Computed values

At the transition-state theory on ωB97M-V//r2SCAN+rVV10 level, the reaction C11H19O2* + H* → Hthd at a full inhibitor layer of 2,2,6,6-tetramethyl-3,5-heptanedione (enol) (bound by Hthd + OH* → C11H19O2* + H2O; 1.4 per nm²) on amorphous SiO2 with 4.1×10¹⁴ OH/cm² (1.45 nm² of surface per supercell) (remark: r2SCAN+rVV10 missed its lab check on layers' densities and losses; one patch of a glass that a learned potential made; the loss may only thin the layer; the reference surface relaxed to a lower form; the slab has a lower form) shows a log10(r_net / s⁻¹) per site at 150 °C, competing reactions neglected of -22.5, a log10(r_net / s⁻¹) per site at 250 °C, competing reactions neglected of -14.6, a log10(r_net / s⁻¹) per site at 350 °C, competing reactions neglected of -9.4 and a log10(r_net / s⁻¹) per site at 450 °C, competing reactions neglected of -5.6.